| compound | symmetry | system | method | work function φ [eV] |
|---|---|---|---|---|
| Na₂MnN₂ (112̄0) surface | P3̄m1 | 4.5 Å slab | PBEsol | 2.06 |
| LiBeIrCu (1 1 0) surface | F4̄3m | 9.8 Å slab | PBEsol | 3.74 |
| SrPtSi (0 0 1) surface | P2₁3 | 9.8 Å slab | AM05 | 2.85 |
| ZnPt | - | film, in (001) orientation,, ≈7 Å thick, Pt → Hg substitution at the outermost Pt sites | r2SCAN | 4.44 |